{"formula": "low-cristobalite SiO2 (101) facet terminated by single silanols at 4.9/nm²", "case": "surface O atom (bonded to Si, and to Hf of the adsorbate; 0.4 Å below the adsorbate-free surface's top heavy atom) beside the adsorbed product of the step O-Hf(NEtMe)3* + H2O2 → O-Hf(NEtMe)2(OOH)* + HNEtMe (earlier: Hf(NEtMe)4 binds at O-H and loses NEtMe as HNEtMe), adsorbed at a surface density of 0.61 × 10¹⁴ per cm²", "xc": "r2SCAN on r2SCAN+rVV10 geometries", "remark": "the product may have lower forms", "Q_Bader of O (ground state) [e]": -1.49, "final-state Bader charge of O, including the core-hole charge [e]": -0.84}